We ran HSE06 hybrid DFT on the F_N–Va_Ga complex in wurtzite gallium mononitride (charge 0, spin 1/2, about C1 symmetry, nucleus: F with 3 Ga at 2.06 to 2.11 Å, part of the defect, 3.62 Å from the atom with the most spin) (remark: in a test radical the isotropic part was over 25% off the all-electron value) and found that its isotropic ¹⁹F hyperfine coupling a is -3.95 MHz and its axial ¹⁹F hyperfine coupling b (A∥ = a + 2b) is 1.88 MHz.
When a F_C center in diamond (carbon) (charge -2, spin 1/2, about Cs symmetry, nucleus: F with 1 C at 1.31 Å, part of the defect, 1.97 Å from the atom with the most spin) is calculated with r2SCAN on HSE06 geometries (remark: in a test radical the isotropic part was over 25% off the all-electron value), the isotropic ¹⁹F hyperfine coupling a is 195 MHz and the axial ¹⁹F hyperfine coupling b (A∥ = a + 2b) is 104 MHz.
We ran DD-PBE0 on HSE06 geometries on the F_i–H_i complex in m-hafnium(IV) oxide (charge +1, spin 1/2, about C1 symmetry, nucleus: F with 2 O at 2.12 to 2.29 Å and 3 Hf at 2.22 to 2.48 Å, part of the defect, 2.12 Å from the atom with the most spin) and found that its isotropic ¹⁹F hyperfine coupling a is 319 MHz, its axial ¹⁹F hyperfine coupling b (A∥ = a + 2b) is 155 MHz and its net spin on the atom (in its Voronoi cell) is 0.079 electrons.
We ran HSE06 hybrid DFT on the F_O–Va_Sn complex in tetragonal rutile tin(IV) oxide (charge -2, spin 1/2, about C1 symmetry, nucleus: F with 2 Sn at 2.05 to 2.07 Å, part of the defect, 4.54 Å from the atom with the most spin) (remark: in a test radical the isotropic part was over 25% off the all-electron value) and found that its isotropic ¹⁹F hyperfine coupling a is -0.15 MHz and its axial ¹⁹F hyperfine coupling b (A∥ = a + 2b) is 0.79 MHz.
We ran DD-PBE0 on HSE06 geometries on the F_O–H_i complex in monoclinic zirconium(IV) oxide (#14) (charge +1, spin 1/2, on the O site with 3 Zr at a mean 2.09 Å, about C1 symmetry, nucleus: F with 3 Zr at 2.21 to 2.29 Å, 1 H at 2.31 Å and 1 O at 2.49 Å, part of the defect, 2.23 Å from the atom with the most spin) (remark: this charge is never the stable one) and found that its isotropic ¹⁹F hyperfine coupling a is -1.26 MHz, its axial ¹⁹F hyperfine coupling b (A∥ = a + 2b) is 4.06 MHz and its net spin on the atom (in its Voronoi cell) is 0.009 electrons.
When F on O's site next to a vacancy of N in Si2N2O (Cmc21) (charge +1, spin 1/2, about C1 symmetry, nucleus: F with 1 Si at 1.66 Å, part of the defect, 3.23 Å from the atom with the most spin) is calculated with DD-PBE0 on HSE06 geometries (remark: this charge is never the stable one), the isotropic ¹⁹F hyperfine coupling a is 120 MHz, the axial ¹⁹F hyperfine coupling b (A∥ = a + 2b) is 16.6 MHz and the net spin on the atom (in its Voronoi cell) is 0.018 electrons.
We ran r2SCAN on HSE06 geometries on the Sn_Si–F_i complex in diamond cubic elemental silicon (#227) (charge 0, spin 1/2, about Cs symmetry, nucleus: F with 1 Si at 1.66 Å and 1 Sn at 2.20 Å, part of the defect, 2.2 Å from the atom with the most spin) (remark: this charge is never the stable one; probably depends on the cell's size; in a test radical the isotropic part was over 25% off the all-electron value) and found that its isotropic ¹⁹F hyperfine coupling a is 198 MHz and its axial ¹⁹F hyperfine coupling b (A∥ = a + 2b) is 5.05 MHz.
We ran DD-PBE0 on HSE06 geometries on interstitial F next to interstitial F in bixbyite In2O3 (Ia-3) (charge -1, spin 1/2, about C1 symmetry, nucleus: F with 2 In at 2.12 to 2.16 Å and 1 O at 2.31 Å, part of the defect, 2.31 Å from the atom with the most spin) and found that its isotropic ¹⁹F hyperfine coupling a is 107 MHz, its axial ¹⁹F hyperfine coupling b (A∥ = a + 2b) is 120 MHz and its net spin on the atom (in its Voronoi cell) is 0.057 electrons.
When the F_C–Va_Si complex in 4H-carborundum (4H polytype, charge +1, spin 1, on the hexagonal site of Si and the quasi-cubic site of C, about Cs symmetry, nucleus: F with 2 Si at 1.88 Å, part of the defect, 3.27 Å from the atom with the most spin) is calculated with HSE06 hybrid DFT (remark: rough, as it's sensitive to the k-mesh; in a test radical the isotropic part was over 25% off the all-electron value), the isotropic ¹⁹F hyperfine coupling a is -18.5 MHz and the axial ¹⁹F hyperfine coupling b (A∥ = a + 2b) is -0.99 MHz.
When the F_O–Va_Si complex in α-quartz silicon(IV) oxide (#154) (charge 0, spin 1/2, about C1 symmetry, nucleus: F with 1 Si at 1.58 Å, part of the defect, 3.15 Å from the atom with the most spin) is calculated with HSE06 hybrid DFT (remark: in a test radical the isotropic part was over 25% off the all-electron value), the isotropic ¹⁹F hyperfine coupling a is -1.45 MHz and the axial ¹⁹F hyperfine coupling b (A∥ = a + 2b) is 1.82 MHz.
We ran PBEsol on HSE06 geometries on a F_i center in zinc-blende GeSi (an ordered alloy, charge 0, spin 1/2, about Cs symmetry, nucleus: F with 1 Si at 1.64 Å, part of the defect, 2.2 Å from the atom with the most spin) (remark: this charge is never the stable one; in a test radical the isotropic part was over 25% off the all-electron value) and found that its isotropic ¹⁹F hyperfine coupling a is 305 MHz and its axial ¹⁹F hyperfine coupling b (A∥ = a + 2b) is 13.9 MHz.
We ran PBEsol on HSE06 geometries on interstitial F in InGaZnO4 (P2/m) (Ga and Zn ordered in rows, charge 0, spin 1/2, about Cs symmetry, nucleus: F with 2 Zn at 1.93 Å and 1 Ga at 2.03 Å, part of the defect, 2.31 Å from the atom with the most spin) (remark: in a test radical the isotropic part was over 25% off the all-electron value) and found that its isotropic ¹⁹F hyperfine coupling a is 73.5 MHz and its axial ¹⁹F hyperfine coupling b (A∥ = a + 2b) is 70.5 MHz.
We ran DD-PBE0 on HSE06 geometries on a F_O center in α-quartz germanium(IV) oxide (charge 0, spin 1/2, about C1 symmetry, nucleus: F with 1 Ge at 1.74 Å, part of the defect, 2.49 Å from the atom with the most spin) (remark: this charge is never the stable one) and found that its isotropic ¹⁹F hyperfine coupling a is 736 MHz, its axial ¹⁹F hyperfine coupling b (A∥ = a + 2b) is 110 MHz and its net spin on the atom (in its Voronoi cell) is 0.102 electrons.
When a F_O center in theta-aluminum(III) oxide (charge 0, spin 1/2, on the O site with 3 Al at a mean 1.79 Å, about Cs symmetry, nucleus: F with 3 Al at 1.81 to 1.98 Å, part of the defect, 1.97 Å from the atom with the most spin) is calculated with PBEsol on HSE06 geometries (remark: this charge is never the stable one; in a test radical the isotropic part was over 25% off the all-electron value), the isotropic ¹⁹F hyperfine coupling a is 1701 MHz and the axial ¹⁹F hyperfine coupling b (A∥ = a + 2b) is 103 MHz.
When the F_O–Va_Zn complex in wurtzite zinc monoxide (charge +1, spin 1, about Cs symmetry, nucleus: F with 3 Zn at 2.05 to 2.06 Å, part of the defect, 3.61 Å from the atom with the most spin) is calculated with DD-PBE0 on HSE06 geometries, the isotropic ¹⁹F hyperfine coupling a is -0.97 MHz, the axial ¹⁹F hyperfine coupling b (A∥ = a + 2b) is 1.51 MHz and the net spin on the atom (in its Voronoi cell) is 0.001 electrons.
When the F_O–Va_Ga complex in beta-gallium sesquioxide (charge 0, spin 1, on the Ga site with 4 O at a mean 1.84 Å and the O site with 3 Ga at a mean 1.91 Å, about C1 symmetry, nucleus: F with 2 Ga at 1.95 to 1.97 Å, part of the defect, 6.33 Å from the atom with the most spin) is calculated with r2SCAN on HSE06 geometries (remark: in a test radical the isotropic part was over 25% off the all-electron value), the isotropic ¹⁹F hyperfine coupling a is -0.04 MHz and the axial ¹⁹F hyperfine coupling b (A∥ = a + 2b) is 1.26 MHz.